First-principles data

Task: estimate the LAK on r²SCAN geometries result for an In atom (neighbours O at 2.07, 2.13, 2.16, 2.17 and 2.22 Å; nearest metal Ga at 2.97 Å; 5.39 Å from the defect) at an O vacancy holding one H (charge 0; as H on metal; the missing O was bonded to 2 Ga and 1 Zn; nearest metals Zn at 1.4 Å, Ga at 1.9 Å, Ga at 2.3 Å, Zn at 3.1 Å and Zn at 3.7 Å) in amorphous In-Ga-Zn oxide (In:Ga:Zn = 1:3:2) (remark: a learned potential made the glass; this form is never the stable one in HSE06).
Answer: site-projected s spin magnetisation (PAW sphere) 0.001 electrons, p-orbital spin population in the atom's PAW sphere 0.001 electrons and nd↑ − nd↓ in the atom's PAW sphere 0.001 electrons

Q: What does rev-vdW-DF2 give for an adlayer of atomic F on Si-terminated C54-TiSi2(111) (1.36 nm² cell) (remark: not checked against measurements; the surface itself rearranges; lies above a mixture of thinner and denser layers in rev-vdW-DF2)?
A: The E_f per adsorbate at 2.2 nm⁻² (average, referenced to F2(g)) is -3.93 eV.

Q: What does PBEsol + dilute-defect thermodynamics give for a native Ru interstitial (Ru_i) in ruthenium monoaluminide (Pm-3m) (remark: not checked against measurements; a host atom left its site as it relaxed; may not be converged with the cell's size)?
A: The effective defect formation energy in the stoichiometric compound at low temperature is 5.77 eV.

Task: estimate the optB88-vdW//r²SCAN+rVV10 result for the reaction [C2H3O2]* + Mo(NMe2)4 → NMe2* + [C2H3O2]Mo(NMe2)3 (Mo(NMe2)4 = tetrakis(dimethylamido)molybdenum) at a full inhibitor layer of acetic acid (bound by AcOH + OH* → C2H3O2* + H2O; 3.4 per nm²), less one molecule per cell, on amorphous SiO2 with 4.1 OH per nm² (1.45 nm² cell) (remark: not checked against measurements; one patch of a glass that a learned potential made; the slab has a lower form).
Answer: ΔE_rxn (separated reactants → adsorbed products) -1.07 eV and E(separated products) − E(separated reactants) -0.15 eV

Q: What does transition-state theory with Eckart tunneling on ωB97M-V//ωB97X-D3(BJ) give for the gas-phase reaction Hf(CH3)2Cp2 + Si(NH2)4 → Hf(NHSi(NH2)3)(CH3)2Cp + CpH (second reactant: a molecular model of an amino group; surface modeled: silicon nitride) (remark: not checked against measurements; another of the model's groups binds in the highest saddle, which may lie too low)?
A: The log10 k_HPL at 100 °C (k in cm³/molecule/s) is -29.4, the log10 k_HPL at 200 °C (k in cm³/molecule/s) is -26.8, the log10 k_HPL at 300 °C (k in cm³/molecule/s) is -24.9 and the log10 k_HPL at 400 °C (k in cm³/molecule/s) is -23.6.

Q: What does r2SCAN meta-GGA give for the L12 Al3Sc(111) / 15 O atoms per nm² / L12 Al3Sc(111) junction (listed from the bottom up, close-packed rows parallel, the two leads twinned) (remark: an idealized interface; a lower structure may exist)?
A: The min. O-Al interatomic distance, d_min is 1.84 Å and the min. O-Sc interatomic distance, d_min is 2.04 Å.

Task: estimate the RPBE//r²SCAN+rVV10 result for acetic acid adsorbed on bare TiN(100) surface (slab cell with a surface area of 1.16 nm²) (remark: not checked against measurements; its electronic state is in doubt).
Answer: energy of molecular adsorption, with negative values meaning bound -0.36 eV

Task: estimate the r²SCAN+rVV10 result for a free-standing (001) slab of monoclinic (P21/c) Hf0.5Zr0.5O2 with 8 cation layers (alternating Hf/Zr layers, 2 substitution(s) of 2 F for one O per 27 Å² cell on each side) (remark: not checked against measurements).
Answer: γ_surf (mean of both faces, relative to the crystal and free HF and H2O at 0 K) -0.96 J m⁻², excess energy over the bulk monoclinic (P21/c) polymorph and free HF and H2O molecules at 0 K -198.2 meV per cation, energy of the parent bulk crystal relative to the bulk monoclinic (P21/c) phase 0.4 meV per cation, ΔE per O → 2 F exchange vs. the bare slab (HF in, H2O out, negative if favorable) -2.398 eV, abs. face-to-face vacuum-level offset 0.08 eV and ionisation energy change ΔIE from the bare film (bulk band-edge reference, two-face average) 1.76 eV

Task: estimate the r2SCAN meta-GGA result for an O atom (bonded to 1 In and 2 Ga at 1.84 to 2.21 Å) in amorphous In-Ga-Zn oxide (In:Ga:Zn = 1:4:1) (defect-free, quenched sample 1) (remark: such values missed their lab check; a learned potential made the glass).
Answer: ¹⁷O NMR quadrupolar coupling parameter C_Q 5.82 MHz and EFG asymmetry parameter η 0.21

Task: estimate the rev-vdW-DF2 result for Mo(CO)5(a) → Mo(CO)4(a) + CO(a) at the Si-terminated Mo3Si(110) surface (remark: this method puts whole depositions too far uphill; a bond is so stretched that an adsorbate may be little more than its pieces).
Answer: energy of reaction with all species adsorbed separately -0.89 eV

Task: estimate the RPBE result for Sc segregated at the Σ7 (21-30)[0001] symmetric tilt grain boundary in hcp Ru (area per solute atom of 0.61 nm²) (remark: only its sign in r2SCAN was checked against measurements; the host has moments that may be an artifact).
Answer: Rice-Wang change in work of separation per solute atom, solute left in its as-cleaved position (negative if embrittling) 0.14 eV

Q: What does r²SCAN with spin–orbit coupling + Boltzmann transport with a constant mean free path give for PtScSi (Pnma) (relaxed using the r2SCAN functional, b the shortest axis and c the longest) (remark: not checked against measurements)?
A: The transverse orbital magnetoresistance Δρ/ρ at Bλ = 100 T nm (averaged over three axes) is 2.6 %, the transverse orbital magnetoresistance Δρ/ρ at Bλ = 1000 T nm (averaged over three axes) is 69 %, the longitudinal orbital magnetoresistance Δρ/ρ at Bℓ = 100 T nm, averaged over three axes is 0.68 % and the longitudinal orbital magnetoresistance Δρ/ρ at Bℓ = 1000 T nm, averaged over three axes is 12 %.

Q: What does PBEsol on rescaled r²SCAN geometries give for a free-standing 0.4 nm thick (110) film of nickel monoaluminide (Pm-3m) (2 monolayers) (remark: this method missed its lab check on elements' work functions)?
A: The workfunction ϕ is 4.85 eV.

Q: What does transition-state theory on optB88-vdW//r²SCAN+rVV10 give for the reaction MoCl4* + H2 → MoHCl3* + HCl on Si(100)-(2×1), with one H on each dimer atom, carrying the product of Si-H* + MoCl5 → Si-MoCl4* + HCl (1.18 nm² cell, gas at 10 Pa) (remark: not checked against measurements)?
A: The Arrhenius activation energy of the reaction from the adsorbed state at 250 °C is 0.89 eV, the log10 k_fwd (k_fwd in s⁻¹, adsorbed reactant) at 250 °C is 0.6, the log10 of the rate constant of the reverse reaction in s⁻¹ at 250 °C is 10.6, the Arrhenius desorption energy E_des of the gaseous product, T = 250 °C is 0.17 eV, the log10 of the rate coefficient for desorption of the gaseous product in s⁻¹ at 250 °C is 12.2 and the lg of the reactive collision probability at the surface at 250 °C is -11.5.

Q: What does ωB97M-V//PBE0-D3(BJ) give for the gas-phase reaction In(CF3)Cl2 → InCl2 + CF3 (remark: not checked against measurements)?
A: The bond dissociation enthalpy (BDE) at 298 K is 234.8 kJ mol⁻¹, the reaction free energy at 298 K and 1 bar is 188 kJ mol⁻¹, the reaction free energy at 500 K and 1 bar is 154 kJ mol⁻¹ and the reaction free energy at 700 K and 1 bar is 121 kJ mol⁻¹.

Q: What does r²SCAN+rVV10 give for the band of the Si-H stretch of SiH bonded to three N (9 modes per cell) on β-Si3N4(0001) with 6.0 Si-H and 6.0 NH per nm² (A_cell = 1.5 nm²) (remark: such values missed their lab check in r2SCAN+rVV10)?
A: The harmonic vibrational frequency of the band's lowest mode is 2215 cm-1, the highest harmonic frequency in the band is 2226 cm-1, the harmonic frequency ω seen with the IR field perpendicular to the surface plane is 2226 cm-1 and the infrared absorption wavenumber (harmonic approx., in-plane field) is 2216 cm-1.